Compound  Symmetry  Method  Density [g/cm³]  Energy above competing phases [meV/atom]  States at Fermi level [per eV per atom]
W2CoIr3  P21/m, monoclinic  r2SCAN meta-GGA  19.69  52  0.48